r²SCAN predicts that tin substituting for indium (SnIn) (site 2 of 2) in Ca₉In₃O₂ (P3̄m1) (1 in every 6 substituted) has a substitution energy of -0.97 eV.

r²SCAN predicts that iron substituting for manganese (FeMn) in a sheet of Mn₂NiO₈ (1 in every 6 substituted) has a lattice constant a of 4.906 Å, a height between the outermost atoms of 6.529 Å, a mean distance from the doped site to its 4 nearest neighbours of 1.620 Å and a change in area per atom of -1.395 %.

r²SCAN predicts that Ti₂Rh₄Ni₂B(101) surface (I4/mmm) (d_slab = 13.2 Å) has a density of states within about 0.2 eV of the Fermi level of 0.838 states/eV per atom.

r²SCAN+rVV10 predicts that a sheet of SnGeSb4Te8 (C2/m) (1 layer) has a mean electron effective mass of 0.10 m_e.

PBEsol predicts that PdNiCuIn₂ (P3m1) has a density of states within about 0.4 eV of the Fermi level of 0.484 states/eV per atom.

LDA predicts that Pb₃Sn₂S₄Se(100) surface (I4mm) (d_slab = 8.3 Å) has a theoretical band gap of 0.73 eV.

r²SCAN+rVV10 gives CrTe2I (C2/m) a net magnetic moment of 0.75 μB/atom.

r²SCAN predicts that Y₄Au₃Al (Pmm2) has a density of states within about 0.4 eV of the Fermi level of 0.779 states/eV per atom.

PBEsol predicts that HfZrCoSi₂(100) surface (I4̄m2) (d_slab = 7.6 Å) has a density of states within about 0.2 eV of the Fermi level of 0.948 states/eV per atom, a largest spin moment on one atom of 0.000 μB and a spin polarisation near the Fermi level of -4.11 %.

HSE06 predicts that the (110) surface of BaCaAu2 (P4/mmm) (5.3 Å film) (remark: doubtful: it includes the strain energy of another functional's geometry) has a surface energy of 0.47 J/m2.

LDA predicts that a neutral Sn-on-Ca antisite (8-fold site) in Ca2SnS4 (Ama2) (28-atom cell, from the pure elements) has a formation energy of 3.94 eV.

r²SCAN+rVV10 gives Ti₃MoC₄ (R3̄m) a formation energy of -0.83 eV/atom.

r²SCAN predicts that La₃NPBi(001) surface (P2₁/m) (d_slab = 9.3 Å) has an ionization energy of 2.76 eV.

HSE06 predicts that TiW₂NbO₈(010) surface (Cmm2) (d_slab = 6.9 Å) has a theoretical band gap of 0.00 eV.

mBEEF gives selenium substituting for oxygen (SeO) (site 3 of 3) in WPO₅ (C2/c) (1 in every 20 substituted) (remark: doubtful: it includes the strain energy of another functional's geometry) a substitution energy of 4.30 eV.

PBEsol+DMFT gives Mn₆CN₂(112̄0) surface (P3̄1m) (d_slab = 4.7 Å) a largest lasting moment of a d shell in the paramagnet of 3.723 μB and a largest instantaneous moment of a d shell of 3.866 μB.

PBEsol gives HfPtSi (Pnma) a theoretical gap between filled and empty levels of 0.000 eV.

PBEsol predicts that a neutral Au vacancy (next to 2 Ag and 10 Au) in Au7Ag2 (P-31m) (27-atom cell) (remark: doubtful) has a density of states within about 0.4 eV of the Fermi level of 0.334 states/eV per atom.

HSE06 predicts that a neutral germanium-on-silver antisite (GeAg) in AgCuHgGeTe₄ (I4̄) (32-atom supercell, elemental reference states) (remark: doubtful: it includes the strain energy of another functional's geometry) has a formation energy of 1.80 eV.

optB88-vdW gives HfTiNi₂Ge₄ (P4mm) a density of states within about 0.4 eV of the Fermi level of 0.666 states/eV per atom.

HSEsol predicts that the (11-20) surface of W2C (P-31m) (10.4 Å film) has a work function of 3.80 eV. Experiment gives W2C (phase not stated) a work function of 4.58 eV (thermionic emission).

HSE06 predicts that Sr₂Sc₂O₅(010) surface (C2/m) (d_slab = 6.2 Å) has a surface energy of 0.95 J/m2.

HISS gives a 2D sheet of Hf₃PtSe₈ (C2/m) (2-layer) a theoretical smallest direct gap of 1.498 eV.

HSE06 gives MgCuZn₂Se₄(100) surface (I4̄2m) (d_slab = 14.0 Å) a density of states within about 0.2 eV of the Fermi level of 0.306 states/eV per atom.